DFT results

With r2SCAN, we obtain for Sr(N₃)₂ (space group C2/c) an enthalpy of formation of -0.18 eV per atom. As measured, Sr(N3)2 (Fddd) has a formation enthalpy of 8.8 kJ/mol (298 K).
Calculations on LuNiIn (space group P-62m) with r2SCAN yield an enthalpy of formation of -0.53 eV per atom.